| Compound | System | Functional | Remark | Result |
|---|---|---|---|---|
| Al at the Σ13 (31-40) symmetric tilt grain boundary about [0001] in hcp Ru | Ru-site substitution, d = 2.2 Å from the GB plane, GB area per solute 0.83 nm² | DFT-r2SCAN | this method missed its lab check | dopant or impurity segregation energy, bulk Ru substitutional site as zero (negative if trapped) -0.30 eV |
| planar-constrained hexagonal h-Al0.75Sc0.25N with 50% of the cations replaced by Ga | unstressed, disorder represented by a single Ga24Sc12Al12N48 quasirandom cell | HSE06 on r2SCAN+rVV10 geometries | not checked against measurements | valence band top measured from that of the wurtzite phase, using anion alignment 0.97 eV; shift of the conduction band minimum from its wurtzite-phase value, referenced to the anions 0.05 eV |
| isolated Ru adatom at the B-type step (triangular microfacet) on Rh(111) | - | RPBE | the adatom is metastable, as it's lower once it enters or rearranges the surface; functionals disagree on its spin | E_step − E_terrace (adatom at the lower step edge) -0.823 eV |
| 0.5 ML O(3-fold hollow)/Mo(110)-(2×1) | surface Mo atom (bonded to O and 10 Mo, and to O of the adsorbate; 1.1 Å below the adsorbate-free surface's top heavy atom) beside intact adsorbed H2O2, coverage 0.89 × 10¹⁴ cm⁻² | r2SCAN on r2SCAN+rVV10 geometries | at best metastable, as a reacted form is lower | ground-state Bader charge of Mo 0.46 e; Bader charge of Mo with the core hole (hole charge included) 0.03 e |
| interstitial oxygen near the interface between amorphous HfO2 and the underlying amorphous InGaZn4O7 | depth of 1.2 Å in amorphous HfO2 from interface 1, 2 O neighbor(s) in charge state +2, 2 Hf and 1 Zn neighbor(s) in charge state -2 | TASK | one site in one model; the defect moves or rebonds away from this site; the same calculation in HSE06 missed its lab check | spacing of the (q/q−1) and (q+1/q) charge transition levels, U_eff = ε(q/q−1) − ε(q+1/q), at q = 0 1.22 eV |
| an adatom of Cl on free-standing monolayer InSe | - | r2SCAN+rVV10 | - | favored charge state with the Fermi energy at the gap centre 1 e |
| CH2CHCH* → CH2CCH* + H* on Al/Rh-terminated RhAl(110) | - | optB88-vdW//rev-vdW-DF2 | the same calculation in rev-vdW-DF2 missed its lab check | barrier height from the adsorbed reactant to the transition state 0.89 eV |
| Si36N22C28H54 model of a-SiCN:H at 39 at% H | one HCl molecule | transition-state theory on r2SCAN+rVV10 | not checked against measurements; the glass is a bond-switching model; for the intact gas, which may also react with the glass; uncertain by an order of magnitude or more; a real film may be far more permeable; in some cells what the saddle joins is unconfirmed, or the top is approximate, as no saddle converged, or the gas reacts beyond the saddle, or one of the path's saddles is unconfirmed, so the barrier may be too low | common logarithm of the infinite-dilution permeability in mol m⁻¹ s⁻¹ Pa⁻¹ at T = 200 °C (median of 5 supercells) -22.6; common logarithm of the infinite-dilution permeability in mol m⁻¹ s⁻¹ Pa⁻¹ at T = 400 °C (median of 5 supercells) -20.2 |